## TiCl4 adsorbed on bare monoclinic WO3(001), coverage 0.92 per nm², intact
r2SCAN+rVV10 results
minimum Cl-W distance between adsorbate Cl and surface W: 2.90 Å
minimum Ti-O distance between adsorbate Ti and surface O: 2.03 Å
largest Ti-Cl bond length change, adsorbed minus free molecule: 0.145 Å